Within HSE, Cu2HgSiS2Se2 (space group Fmm2) is found to have an electron effective mass of 0.17 m_e.
Within WC, Zn3PCl3 (space group Pm) is found to have an electron effective mass of 0.28 m_e.
In3Al4P4As3 (space group R3m) was studied in r2SCAN+SOC, where its electron effective mass equals 0.36 m_e.
Within rMGGAC, SnMg3SeTe3 (space group Pmm2) is found to have an electron effective mass of 0.50 m_e.
MgCd2ZnS4 (space group P-42m) was studied in GGA-PBEsol, where its electron effective mass equals 0.17 m_e.
IrSF (space group P3m1) was studied in optPBE-vdW, where its electron effective mass equals 1.32 m_e.
Sr2ScTaO6 (space group P4/mmm) was studied in LDA, where its electron effective mass equals 0.55 m_e.
LiLaTe2 (space group R-3m) was studied in r²SCAN, where its electron effective mass equals 0.44 m_e.
Within r²SCAN, Cd2Zn6S5Se3 (space group P3m1) is found to have an electron effective mass of 0.17 m_e.
Within MS-PBEl, CaFe2S4 (space group I4/m) (remark: doubtful) is found to have an electron effective mass of 2.13 m_e.
Within GGA-PBEsol, HgZnSSe (space group P63mc) (remark: doubtful: the gap is so narrow that the bands may be inverted) is found to have an electron effective mass of 0.03 m_e.
Within r²SCAN, MgGa2GeN4 (space group I-42m) is found to have an electron effective mass of 0.20 m_e.